| compound | symmetry | functional | remark | mixing enthalpy with respect to P3m1 GaAlAsSb and P3m1 GaAlAsP [meV atom⁻¹] |
|---|---|---|---|---|
| Al₃Ga₃As₃Sb₂P | P31m | PBEsol0 | doubtful: it includes the strain energy of another functional's geometry | -5.942 |